First-principles data

According to rev-vdW-DF2, the reaction Hf(cyclo[CCHCHCHCH])(NH)Cl* → Hf(cyclo[CCHCHCHCH])(NH)* + Cl* on Hf/N-terminated HfN(100) has a Hf-Cl distance in the transition state (breaking bond) of 3.40 Å, a magnitude of the transition state's imaginary frequency (rigid slab) of 67 cm-1, a net Bader charge on the adsorbate in the transition state of -1.30 e and a zero-point correction to the forward barrier of -0.02 eV.
According to rev-vdW-DF2, the reaction HfCpCl* → Hf(Cp)* + Cl* on Si-terminated HfSi(210) (axes b < c < a) has a Hf-Cl distance in the transition state (breaking bond) of 3.47 Å, a magnitude of the transition state's imaginary frequency (rigid slab) of 57 cm-1, a net Bader charge on the adsorbate in the transition state of 0.01 e and a zero-point correction to the forward barrier of -0.01 eV.